We ran r2SCAN-D4//ωB97X-D3(BJ) on the appearance of Br⁺ from gaseous TiClBr under electron impact (co-products: TiCl + 2 e⁻) (remark: not checked against measurements) and found that its Eth (thermochemical, 0 K) is 16.17 eV. When the gas-phase electron-impact dissociative ionization WH2Cl + e⁻ → WH2⁺ (rearranged) + Cl + 2e⁻ is calculated with r2SCAN-D4//ωB97X-D3(BJ) (remark: not checked against measurements), the Eth (thermochemical, 0 K) is 12.94 eV.